Computed values

crystal, case, method, remark, result
"Si(100)-(2×1), with one F on each dimer atom", "etch step (*Si)2(*SiF)SiF + MeOH(g) → (*Si)2(*SiF)Si(OCH3) + HF(g) (MeOH replacing F), 1.18 nm² cell", transition-state theory on rev-vdW-DF2//r2SCAN+rVV10, r2SCAN+rVV10 missed its lab check on barriers, common logarithm of the rate in s⁻¹ per empty site for crossing the barrier from the gas at 1 Torr and 25 °C -2.2; common logarithm of the rate in s⁻¹ per empty site for crossing the barrier from the gas at 1 Torr and 250 °C -0.6; common logarithm of the rate in s⁻¹ per empty site for crossing the barrier from the gas at 1 Torr and 600 °C 0.4; log10 of the rate constant in s⁻¹ for passage from the adsorbed state through the TS at 25 °C 1.2; log10 of the rate constant in s⁻¹ for passage from the adsorbed state through the TS at 250 °C 6.0; log10 of the rate constant in s⁻¹ for passage from the adsorbed state through the TS at 600 °C 8.5
α-cristobalite SiO2(101) with 4.9 single Si-OH groups per nm², "reaction O-SiMe3* + NH2 → O-SiMe2(CH2)* + NH3 (hydrogen abstraction by a radical; following O-H* + SiMe3(NMe2) → O-SiMe3* + HNMe2; the grafted Si is bonded to one O of the surface), periodic surface cell, 1.63 nm²", transition-state theory on r2SCAN+rVV10, not checked against measurements; depends on whether the radical takes a hydrogen bond, "lg(r/s⁻¹) per free surface site, gas → TS, 1 Torr, 100 °C 1.4; lg(r/s⁻¹) per free surface site, gas → TS, 1 Torr, 200 °C 1.8; lg(r/s⁻¹) per free surface site, gas → TS, 1 Torr, 300 °C 2.1; lg(r/s⁻¹) per free surface site, gas → TS, 1 Torr, 400 °C 2.3; common logarithm of the rate constant in s⁻¹ for the adsorbed reactant to cross the barrier at 100 °C 6.0; common logarithm of the rate constant in s⁻¹ for the adsorbed reactant to cross the barrier at 200 °C 7.5"